{"formula": "NiMgP2O7", "sg": "P-1", "xc": "r2SCAN+U", "hole mass (at 6° from [111]) [m_e]": 7.5, "hole mass (at 27° from [1−1−1]) [m_e]": 13, "hole mass (at 2° from [01−1]) [m_e]": 24}
{"formula": "Sr3PbSe4", "sg": "Pmmm", "xc": "r2SCAN+rVV10", "hole mass (along b) [m_e]": 0.21, "hole mass (along c) [m_e]": 1.1, "hole mass (along a) [m_e]": 1.9}
{"formula": "CdMn2(P2O7)2", "sg": "P-1", "xc": "r2SCAN+U", "hole mass (along a) [m_e]": 2.4}
{"formula": "MnMgSiO4 olivine", "xc": "r2SCAN+U", "hole mass (along b) [m_e]": 8.7, "hole mass (along c) [m_e]": 28, "hole mass (along a) [m_e]": 47}
{"formula": "C17H14O5S", "sg": "P-1", "xc": "r2SCAN+rVV10", "hole mass (at 12° from [1−10]) [m_e]": 3.3, "hole mass (at 17° from [110]) [m_e]": 19}
{"formula": "LiV3O6", "sg": "P1", "xc": "r2SCAN+U", "hole mass (at 11° from [1−11]) [m_e]": 4.0, "hole mass (at 14° from [110]) [m_e]": 13, "hole mass (at 10° from [1−1−1]) [m_e]": 30}
{"formula": "C12H11BrO2", "sg": "P2_1", "xc": "r2SCAN+rVV10", "hole mass (along b) [m_e]": 2.1, "hole mass (at 26° from [101]) [m_e]": 14}
{"formula": "Hf2La2O5Te2", "sg": "I4/mmm", "xc": "r2SCAN+rVV10", "hole mass (in the ab plane) [m_e]": 0.38}
{"formula": "Fe-langasite NbFe3Ba3Si2O14", "xc": "r2SCAN+U", "hole mass (in the ab plane) [m_e]": 5.6, "hole mass (along c) [m_e]": 5.5}
{"formula": "monoclinic Cu2SiS3", "sg": "Cc", "xc": "r2SCAN meta-GGA", "hole mass (at 8° from the normal to the ab plane) [m_e]": 0.68, "hole mass (along b) [m_e]": 1.7, "hole mass (at 8° from a) [m_e]": 2.8}
{"formula": "Be6SrON4", "sg": "C2/c", "xc": "r2SCAN meta-GGA", "hole mass (along b) [m_e]": 0.58, "hole mass (along c) [m_e]": 1.4}
{"formula": "Bi4V2O11", "sg": "P21/c", "xc": "r2SCAN meta-GGA", "hole mass (at 20° from a) [m_e]": 3.9, "hole mass (at 20° from the normal to the ab plane) [m_e]": 7.1, "hole mass (along b) [m_e]": 23}
{"formula": "CoZnLa2O6", "sg": "R-3", "xc": "r2SCAN+U", "hole mass (in the ab plane) [m_e]": 1.9, "hole mass (along c) [m_e]": 1.2}
{"formula": "IrLaSi", "sg": "P4/nmm", "xc": "r2SCAN meta-GGA", "hole mass (in the ab plane) [m_e]": 1.5, "hole mass (along c) [m_e]": 0.50}
{"formula": "CrBiCsCl6", "sg": "C2", "xc": "r2SCAN+U+rVV10", "hole mass (at 10° from a) [m_e]": 11}
{"formula": "Tb4PmN5", "sg": "I4/m", "xc": "r2SCAN meta-GGA", "hole mass (in the ab plane) [m_e]": 0.47, "hole mass (along c) [m_e]": 0.48}
{"formula": "TlIF4", "sg": "C2/c", "xc": "r2SCAN meta-GGA", "hole mass (at 2° from c) [m_e]": 5.1, "hole mass (along b) [m_e]": 5.5, "hole mass (at 2° from the normal to the bc plane) [m_e]": 40}
{"formula": "CuSmBaS3", "sg": "Cmcm", "xc": "r2SCAN meta-GGA", "hole mass (along a) [m_e]": 0.62, "hole mass (along c) [m_e]": 1.5, "hole mass (along b) [m_e]": 2.0}
{"formula": "TcHgO4Cl", "sg": "C2/m", "xc": "r2SCAN+rVV10", "hole mass (at 9° from c) [m_e]": 1.4, "hole mass (at 9° from the normal to the bc plane) [m_e]": 6.9}
{"formula": "Ga2CaTe4", "sg": "I-4", "xc": "r2SCAN+rVV10", "hole mass (in the ab plane) [m_e]": 1.9, "hole mass (along c) [m_e]": 1.7}
{"formula": "CuF2", "sg": "Pbca", "xc": "r2SCAN meta-GGA", "hole mass (along c) [m_e]": 3.8, "hole mass (along a) [m_e]": 6.0, "hole mass (along b) [m_e]": 6.3}
{"formula": "AlZnBS4", "sg": "I-4", "xc": "r2SCAN meta-GGA", "hole mass (in the ab plane) [m_e]": 1.3, "hole mass (along c) [m_e]": 2.0}
{"formula": "RbHf2P3O12", "sg": "R-3c", "xc": "r2SCAN meta-GGA", "hole mass (in the ab plane) [m_e]": 2.4, "hole mass (along c) [m_e]": 6.9}
{"formula": "V4SrO10", "sg": "P-1", "xc": "r2SCAN+U", "hole mass (at 17° from b) [m_e]": 2.5, "hole mass (at 17° from the normal to the bc plane) [m_e]": 5.9}
{"formula": "DyHBr2", "sg": "R3m", "xc": "r2SCAN+rVV10", "hole mass (in the ab plane) [m_e]": 1.6, "hole mass (along c) [m_e]": 0.90}
{"formula": "C18H15N5O", "sg": "P-1", "xc": "r2SCAN+rVV10", "hole mass (at 16° from the normal to the ac plane) [m_e]": 13, "hole mass (at 13° from [11−1]) [m_e]": 31}
{"formula": "Ag2CdO4", "sg": "I41/a", "xc": "r2SCAN meta-GGA", "hole mass (in the ab plane) [m_e]": 4.0, "hole mass (along c) [m_e]": 9.2}
{"formula": "Sn2HgI4", "sg": "R-3m", "xc": "r2SCAN+rVV10", "hole mass (in the ab plane) [m_e]": 0.84, "hole mass (along c) [m_e]": 0.46}
{"formula": "C12H12BrIO2", "sg": "P-1", "xc": "r2SCAN+rVV10", "hole mass (at 9° from [011]) [m_e]": 6.2, "hole mass (at 22° from the normal to the bc plane) [m_e]": 10, "hole mass (at 5° from [1−11]) [m_e]": 16}
{"formula": "Cd2PbCs2S4", "sg": "C2/m", "xc": "r2SCAN+rVV10", "hole mass (along b) [m_e]": 0.91, "hole mass (along c) [m_e]": 1.6, "hole mass (normal to the bc plane) [m_e]": 3.5}
{"formula": "ZrK2I4Cl2", "sg": "C2/m", "xc": "r2SCAN+rVV10", "hole mass (along b) [m_e]": 0.57, "hole mass (along c) [m_e]": 0.81, "hole mass (normal to the bc plane) [m_e]": 7.2}
{"formula": "Co7Sb2O12", "sg": "C2", "xc": "r2SCAN+U", "hole mass (along a) [m_e]": 2.3, "hole mass (along b) [m_e]": 2.9}